Simulation summary

DFT (r2SCAN) run on CaCu₅Al₇ (Imm2), (011)-oriented surface, terminated by CaCu₂ over Al finished: work function = 3.1 eV